Computed values

When ScSb3S6 (space group R-3, no. 148) is calculated with hybrid DFT (HSE06), the electron mobility μ_e in the channel direction is 5.9 cm2/V·s and the electron–polar-phonon scattering rate in the channel is 166.6 per ps. We ran r²SCAN+rVV10 on the (401) surface of SbAs3Te6 (space group Cm) and found that its E_surf is 0.2 J m⁻². Measurements on CaIn2O4 (Pnma) find a band gap of 3.2 eV (powder, approximate, RuO2-loaded photocatalyst). We ran r²SCANh on CaIn2O4 (space group Pnma, no. 62) and found that its theoretical band gap is 3.5 eV. When γ-Bi2Sn2O7 is calculated with hybrid DFT (HSE06), the total magnetic moment per atom is 0.0 Bohr magnetons per atom.